crystal & system & method & remark & gallium-69 hyperfine parameter along the principal axis of weakest coupling [MHz] & ⁶⁹Ga principal hyperfine coupling constant (second largest in magnitude) [MHz] & largest-magnitude principal value of the ⁶⁹Ga hyperfine tensor [MHz] \\
\hline
beta-Ga₂O₃ & Hf_Ga–Oᵢ center, charge 0, spin 1/2, on the Ga site with 6 O at a mean 2.00 Å, about C1 symmetry, nucleus: Ga with 6 O at 1.86 to 2.19 Å, 3.34 Å from the atom with the most spin & HSE06 hybrid DFT & this charge is never the stable one; the isotropic part lacks core polarization & -28.7 & -31.3 & -31.5 \\
GaN & B_Ga–Fe_Ga center, charge 0, spin 5/2, about C1 symmetry, nucleus: Ga with 4 N at 1.95 to 1.96 Å, 3.24 Å from the atom with the most spin & HSE06 hybrid DFT & the isotropic part lacks core polarization & 4.49 & 5.18 & 7.65 \\
GaAs & B_Ga–Ga_As center, charge -1, spin 1/2, about Cs symmetry, nucleus: Ga with 1 Ga at 2.43 Å and 3 As at 2.48 to 2.50 Å, 2.43 Å from the atom with the most spin & HSE06 hybrid DFT & rough, as it's sensitive to the k-mesh; the isotropic part lacks core polarization & -61.8 & -62.6 & -63.2 \\